Calculated properties

According to LDA, Y6IrO12 (space group R-3) has a magnetic moment of 0.2 μB/atom.